crystal	system	theory	remark	energy (enthalpy) relative to AbBcA BaCcB stacking [meV per unit cell]	interlayer spacing between the facing atomic planes [Å]
bilayer of α-In2Se3 (fourfold side up) on α-In2Se3 (fourfold side down) midway between AbBcA BaCcB and AbBcA CbAaC stacking	under a normal load of 1 GPa, stacking sequence read from the bottom, uppercase = anion	r2SCAN+rVV10	not checked against measurements; a layer's own planes slip at some shifts, so it may keep its form only by symmetry	33.82	3.026